Simulation summary

TPSS predicts that a substitutional P impurity at the S site (site 4 of 4) in Pb6S4SeTe (space group Cm) (1 out of 12) (remark: doubtful: it includes the strain energy of another functional's geometry) has a substitution energy E_sub of 1.99 eV.

r2SCAN+rVV10 predicts that a substitutional Se impurity at the B site in Cr23C6-type Al3Co20B6 (1 out of 6) has a substitution energy E_sub of 2.15 eV.